AlF3 (bulk) in R-3c, etch reaction AlF3(s) + PMe3(g) → AlF3(PMe3)(g) by r2SCAN+rVV10 => overall reaction energy per removed atom 1.75 eV
fluorinated (-111) facet of m-HfO2 carrying 18.3 F per square nanometre, reaction Hf* + 4 F* + Ga(NMe2)3(g) → Hf vacancy + HfF3(NMe2)(g) + GaF(NMe2)2(g) at a top Hf atom (originally bonded to already come out onto the surface, 6.3 Å from its site, and has 6 F), restructured surface, 1.31 nm² supercell by ωB97M-V//r2SCAN+rVV10 (remark: r2SCAN+rVV10 missed its lab check on which materials etch; the surface has many rebuilt forms, and lower ones may exist; the surface is metastable, as it has a lower form) => overall reaction energy per removed atom 3.35 eV
ZnO (bulk) in P63mc, etch reaction ZnO(s) + 2 HCl(g) + 2 CH3CN(g) → ZnCl2(CH3CN)2(g) + H2O(g) by HSE06-D3(BJ)//r2SCAN+rVV10 (remark: only r2SCAN+rVV10 has a lab check's verdict) => overall reaction energy per removed atom -1.14 eV
β-phase ZrF4(100), reaction Zr* + 4 F* + 2 pyridine(g) → Zr vacancy + ZrF4(py)2(g) (py = pyridine) at a top Zr atom (originally bonded to 6 F), surface area of 1.54 nm² per cell by rev-vdW-DF2//r2SCAN+rVV10 (remark: not checked against measurements) => overall reaction energy per removed atom 0.66 eV
(100)-oriented HfF4 surface, reaction Hf* + 4 F* + Ga(NMe2)3(g) → Hf vacancy + HfF3(NMe2)(g) + GaF(NMe2)2(g) at a top Hf atom (originally bonded to 6 F), surface area of 1.52 nm² per cell by HSE06-D3(BJ)//r2SCAN+rVV10 (remark: r2SCAN+rVV10 missed its lab check on which materials etch) => overall reaction energy per removed atom 3.58 eV
β-phase ZrF4(100), reaction Zr* + 4 F* + Htfac(g) → Zr vacancy + ZrF3(tfac)(g) + HF(g) (tfac = trifluoroacetylacetonate) at a top Zr atom (originally bonded to 6 F), surface area of 1.54 nm² per cell by r2SCAN+rVV10 (remark: this method missed its lab check on which materials etch) => overall reaction energy per removed atom 3.33 eV
fluorinated α-Al2O3 (0001) surface with an F coverage of 15.3 nm⁻², reaction Al* + 3 F* + en(g) → Al vacancy + AlF3(en)(g) (en = ethylenediamine) at a top Al atom (originally bonded to 3 O and 3 F), surface area of 1.37 nm² per cell by HSE06-D3(BJ)//r2SCAN+rVV10 (remark: not checked against measurements) => overall reaction energy per removed atom 2.51 eV
GaF3 (bulk) in R-3c, etch reaction GaF3(s) + 2 pyridine(g) → GaF3(py)2(g) (py = pyridine) by rev-vdW-DF2//r2SCAN+rVV10 (remark: only r2SCAN+rVV10 has a lab check's verdict) => overall reaction energy per removed atom -0.24 eV
SnO2 (bulk) in P42/mnm, etch reaction SnO2(s) + 4 Hacac(g) → Sn(acac)4(g) + 2 H2O(g) by RPBE//r2SCAN+rVV10 (remark: only r2SCAN+rVV10 has a lab check's verdict) => overall reaction energy per removed atom 1.73 eV
In2O3(111) (bixbyite, Ia-3, fluorinated surface, 3.4 F/nm²), reaction In* + 3 F* + 3 Sn(acac)2(g) → In vacancy + In(acac)3(g) + 3 SnF(acac)(g) at a top In atom (originally bonded to 3 O and 3 F), surface area of 1.78 nm² per cell by r2SCAN+rVV10 (remark: this method missed its lab check on which materials etch) => overall reaction energy per removed atom 4.28 eV
α-PdCl2(110), reaction Pd* + 2 Cl* + CO(g) → Pd vacancy + PdCl2(CO)(g) at a top Pd atom (originally bonded to 4 Cl), 1.55 nm² cell by RPBE//r2SCAN+rVV10 (remark: not checked against measurements) => overall reaction energy per removed atom 0.81 eV
fluorinated β-Ga2O3(010), with 11.6 F per nm², reaction Ga* + 3 F* + 3 H2O(g) → Ga vacancy + Ga(OH)3(g) + 3 HF(g) at a top Ga atom (originally bonded to 3 F and 2 O), 1.37 nm² cell by ωB97M-V//r2SCAN+rVV10 (remark: r2SCAN+rVV10 missed its lab check on which materials etch; the surface is metastable, as it has a lower form) => overall reaction energy per removed atom 5.55 eV